formula & system & theory & remark & infrared intensity (per cell, summed over both in-plane directions) [km/mol] \\
\hline
H-passivated Si(100)-2×1 surface made up of H–Si–Si–H dimers & band of the symmetric Si-Cl stretch of Cl bonded to Si (mixed with the motion of the slab's own bonds; Si-Si stretch of Si bonded to three Cl and Si; one mode per cell) at the reacting site after the step Si-H* + SiCl4 → Si-SiCl3* + HCl, 1.2 nm² cell & DFT (PBEsol) & not checked against measurements; the product may have lower forms; less sure, as it couples to atoms that were held; rough, from few k-points & 3.0 \\